First-principles data

r2SCAN meta-GGA gives O4 Pb1 Te1 [Pbcn] an E$_{f}$ of -1.18 eV per atom.
r2SCAN+rVV10 gives Au1 Sb3 [R$\bar{3}$m] an E$_{f}$ of 0.00 eV per atom.